## CsPaOS2 (#11)
r2SCAN+rVV10 results
vibrational free energy (50 K): 35 meV/atom
vibrational free energy (100 K): 29 meV/atom
vibrational free energy (200 K): 6 meV/atom
vibrational free energy (298 K): -27 meV/atom
vibrational free energy (600 K): -170 meV/atom
vibrational free energy (1000 K): -418 meV/atom

## Ca3FeN3 (#176)
r²SCAN results
vibrational free energy (50 K): 56 meV/atom
vibrational free energy (100 K): 55 meV/atom
vibrational free energy (200 K): 45 meV/atom
vibrational free energy (298 K): 26 meV/atom
vibrational free energy (600 K): -68 meV/atom
vibrational free energy (1000 K): -250 meV/atom

## Cu2MgGeTe4 (#121)
r2SCAN+rVV10 results
vibrational free energy (50 K): 24 meV/atom
vibrational free energy (100 K): 18 meV/atom
vibrational free energy (200 K): -7 meV/atom
vibrational free energy (298 K): -43 meV/atom
vibrational free energy (600 K): -197 meV/atom
vibrational free energy (1000 K): -462 meV/atom

## BaCa4Cu2N4 (#130)
r²SCAN results
vibrational free energy (50 K): 49 meV/atom
vibrational free energy (100 K): 46 meV/atom
vibrational free energy (200 K): 33 meV/atom
vibrational free energy (298 K): 10 meV/atom
vibrational free energy (600 K): -98 meV/atom
vibrational free energy (1000 K): -298 meV/atom

## PrZnSbO (P4/nmm)
r²SCAN results
vibrational free energy (50 K): 33 meV/atom
vibrational free energy (100 K): 28 meV/atom
vibrational free energy (200 K): 7 meV/atom
vibrational free energy (298 K): -24 meV/atom
vibrational free energy (600 K): -163 meV/atom
vibrational free energy (1000 K): -405 meV/atom

## Rb2GeS3 (C2/m)
r2SCAN+rVV10 results
vibrational free energy (50 K): 29 meV/atom
vibrational free energy (100 K): 23 meV/atom
vibrational free energy (200 K): -1 meV/atom
vibrational free energy (298 K): -37 meV/atom
vibrational free energy (600 K): -187 meV/atom
vibrational free energy (1000 K): -445 meV/atom

## D019 Ni3In
r²SCAN results
vibrational free energy (50 K): 32 meV/atom
vibrational free energy (100 K): 29 meV/atom
vibrational free energy (200 K): 12 meV/atom
vibrational free energy (298 K): -16 meV/atom
vibrational free energy (600 K): -145 meV/atom
vibrational free energy (1000 K): -375 meV/atom

## V2O5 (#9)
r²SCAN results
vibrational free energy (50 K): 76 meV/atom
vibrational free energy (100 K): 75 meV/atom
vibrational free energy (200 K): 65 meV/atom
vibrational free energy (298 K): 49 meV/atom
vibrational free energy (600 K): -36 meV/atom
vibrational free energy (1000 K): -202 meV/atom

## SrFeIrO5 (#2)
r2SCAN+U results
vibrational free energy (50 K): 64 meV/atom
vibrational free energy (100 K): 62 meV/atom
vibrational free energy (200 K): 52 meV/atom
vibrational free energy (298 K): 35 meV/atom
vibrational free energy (600 K): -55 meV/atom
vibrational free energy (1000 K): -231 meV/atom

## Rb2Ba6Sb5HO (#140)
r2SCAN+rVV10 results
vibrational free energy (50 K): 22 meV/atom
vibrational free energy (100 K): 14 meV/atom
vibrational free energy (200 K): -17 meV/atom
vibrational free energy (298 K): -59 meV/atom
vibrational free energy (600 K): -231 meV/atom
vibrational free energy (1000 K): -519 meV/atom

## Ag2BeSnS4 (#121)
r²SCAN results
vibrational free energy (50 K): 39 meV/atom
vibrational free energy (100 K): 34 meV/atom
vibrational free energy (200 K): 14 meV/atom
vibrational free energy (298 K): -15 meV/atom
vibrational free energy (600 K): -147 meV/atom
vibrational free energy (1000 K): -380 meV/atom

## AlVW2O8 (#13)
r2SCAN+U results
vibrational free energy (50 K): 76 meV/atom
vibrational free energy (100 K): 75 meV/atom
vibrational free energy (200 K): 69 meV/atom
vibrational free energy (298 K): 56 meV/atom
vibrational free energy (600 K): -18 meV/atom
vibrational free energy (1000 K): -170 meV/atom

## Nb4Co2N (Fd-3m)
r²SCAN results
vibrational free energy (50 K): 43 meV/atom
vibrational free energy (100 K): 41 meV/atom
vibrational free energy (200 K): 27 meV/atom
vibrational free energy (298 K): 4 meV/atom
vibrational free energy (600 K): -109 meV/atom
vibrational free energy (1000 K): -317 meV/atom

## MgZnV4O10 (Amm2)
r2SCAN+U results
vibrational free energy (50 K): 74 meV/atom
vibrational free energy (100 K): 73 meV/atom
vibrational free energy (200 K): 64 meV/atom
vibrational free energy (298 K): 49 meV/atom
vibrational free energy (600 K): -32 meV/atom
vibrational free energy (1000 K): -193 meV/atom

## half-Heusler MgPtSb
r²SCAN results
vibrational free energy (50 K): 28 meV/atom
vibrational free energy (100 K): 23 meV/atom
vibrational free energy (200 K): 1 meV/atom
vibrational free energy (298 K): -32 meV/atom
vibrational free energy (600 K): -175 meV/atom
vibrational free energy (1000 K): -425 meV/atom

## CaMg14NiO16 (#47)
r2SCAN+U results
vibrational free energy (50 K): 71 meV/atom
vibrational free energy (100 K): 71 meV/atom
vibrational free energy (200 K): 66 meV/atom
vibrational free energy (298 K): 54 meV/atom
vibrational free energy (600 K): -16 meV/atom
vibrational free energy (1000 K): -166 meV/atom